DFT results

Q: What does r2SCAN ΔSCF give for the Zn–W complex (Zn<sub>Ga</sub>–W<sub>In</sub>) in monoclinic IGZO [P2/m] (Ga and Zn ordered in rows, charge +2, on the In site with 6 O at 2.15 to 2.21 Å, atom: W with 6 O at 1.84 to 2.07 Å, part of the defect) (remark: such values missed their lab check, which had only other elements)?
A: The initial-state component of the W 4f XPS chemical shift, referenced to tungsten substituting for gallium in the +3 charge state is -0.54 eV.